Computed values

HF$_{2}$⁻-induced splitting of MoO$_{2}$(OH)-OMoO$_{2}$OH (MoO$_{3}$ model cluster) at its Mo–O bond under aqueous conditions, microsolvated with 1 extra explicit H₂O, c(etchant) = 1 mol L⁻¹, new group adds to the metal first; ωB97M-V/SMD//B3LYP-D4 (remark: this method missed its lab check; includes the metal's uptake of water; the metal may hold too few waters; with so few waters the separated reactants lie too high, so the etchant seems too reactive; forms with a further bridge, which can be much lower, were left out); ΔE$_{elec}$ of the product complex vs. separated reactants -118.7 kJ mol⁻¹